## GeN4Sn2 (P21/m), -1.5% uniaxial deformation along [001]
DFT-PBEsol results
theoretical band gap: 0.58 eV

## GeLi2S4Sr (I-42m), +1.6% equibiaxial strain in (001)
GW (G0W0 from PBE) results
theoretical band gap: 3.68 eV
experiment: unstrained GeLi2S4Sr (tetragonal, I-42m): band gap 3.75 eV

## O4PTa (Cmmm), +1% uniaxial deformation along [010]
DFT-PBEsol results
longest distance from O to its first shell of neighbours: 1.762 Å
mean transverse strain: -0.150 %

## Ca2Ge (P63/mmc), at 4 GPa
TPSS results
density of states within about 0.2 eV of the Fermi level: 0.077 states/eV per atom